r²SCAN+rVV10 gives the SiH2I2/GaAs(110) adsorption system with a bare substrate (non-dissociative adsorption, θ = 0.74 nm⁻²) (remark: at best metastable, as a reacted form is lower in r2SCAN+rVV10) a shortest I_ads–Ga_surf bond distance of 3.14 angstrom, a largest I-Si bond length change upon adsorption of 0.024 angstrom and a largest Si-H bond length change upon adsorption of -0.002 angstrom.